delafossite FeCuO₂ (start: r²SCAN+U) was studied in DFT (r2SCAN+U), where its Eg (r2SCAN+U starting point of G0W0) equals 1.07 eV.
T′-CuLa₂O₄ in I4/mmm, no. 139 (start: r²SCAN+U) was studied in DFT (r2SCAN+U), where its Eg (r2SCAN+U starting point of G0W0) equals 1.18 eV.